DFT results

formula	symmetry	functional	remark	result	expt.
rhombohedral molybdenum disulfide (0001)/hexagonal tungsten diselenide (0001) stack	-	r2SCAN+rVV10 with HSE06 band edges	-	valence band step from WSe2 to MoS2 -0.532 eV; conduction band step from WSe2 to MoS2 -0.537 eV	the interface of WSe2 with MoS2: valence band offset 0.83 eV (WSe2's edge is the higher, monolayer heterobilayer with finite twist angle, at K, micro-XPS with STM/STS), conduction band offset 0.76 eV (in size, atomically thin van der Waals heterostructure, micro-beam XPS and STM/STS)
Ru3Zr/a-Al2O3 gate stack	-	r2SCAN with HSE06 band edges	a learned potential made the glass; doubtful	p-SBH 4.18 eV	-
cubic strontium fluoride (110)/cubic strontium titanate (110) stack, fit 3	-	r2SCAN+rVV10 with HSE06 band edges	-	valence band step from SrTiO3 to SrF2 -3.39 eV; conduction band step from SrTiO3 to SrF2 2.34 eV	-
rock-salt lithium iodide (110)/orthorhombic CsS (011) interface, fit 3	-	r2SCAN+rVV10	-	work of separation 0.190 J/m^2; d_min (film–substrate) 3.71 Å; interface dipole potential 0.471 eV	-
orthorhombic Pd3Te2 (110)/hexagonal molybdenum disulfide (0001) interface	-	r2SCAN+rVV10	-	d_min (film–substrate) 2.46 Å; interface dipole potential 0.154 eV	-
tetragonal HfTa2N	P4/nmm, #129	r2SCAN meta-GGA	-	B_0 225 GPa	-
δ-NbN (100)/cubic strontium selenide (100) interface	-	r2SCAN+rVV10	-	d_min (film–substrate) 3.05 Å; interface dipole potential 0.643 eV	-
rhombohedral calcium cyanamide (11-20)/trigonal SrMg2Bi2 (0001) interface	-	r2SCAN+rVV10	-	work of separation 0.860 J/m^2; d_min (film–substrate) 2.11 Å; interface dipole potential -1.56 eV	-
monoclinic CuAl (11-2)/cubic zirconia (110) interface	-	r2SCAN+rVV10	-	d_min (film–substrate) 1.81 Å; interface dipole potential 2.48 eV	-
rock salt-type niobium nitride (001)–magnesium (0001) interface	-	r2SCAN+rVV10	-	work of separation 1.44 J/m^2; work of adhesion (capped at twice the metal surface energy) 1.33 J/m^2; θ_c 0 °; interfacial separation 2.04 Å	-
Pb3Ir/a-SiO2 gate stack	-	r2SCAN with HSE06 band edges	a learned potential made the glass; doubtful	p-SBH 5.29 eV	-
orthorhombic perovskite-type calcium titanate (001)–tungsten (110) interface	-	r2SCAN+rVV10 with HSE06 band edges	-	n-SBH 0.0735 eV	-
trigonal MgBe2N2 (10-11)/rock-salt magnesium oxide (100) stack	-	r2SCAN+rVV10 with HSE06 band edges	-	valence band step from MgO to MgBe2N2 2.67 eV; conduction band step from MgO to MgBe2N2 1.41 eV	-
bcc sodium (110)/α-MoB (001) interface, fit 2	-	r2SCAN+rVV10	-	work of separation 1.24 J/m^2; d_min (film–substrate) 2.53 Å; junction contact potential -1.75 eV	-
tetragonal Mn3FeCo4(104) surface	P4/mmm, #123	r2SCAN meta-GGA	-	workfunction 4.43 eV	-
tetragonal molybdenum disilicide (001)/rhombohedral Bi4Te3 (01-15) interface	-	r2SCAN+rVV10	-	d_min (film–substrate) 2.65 Å; interface dipole potential 0.416 eV	-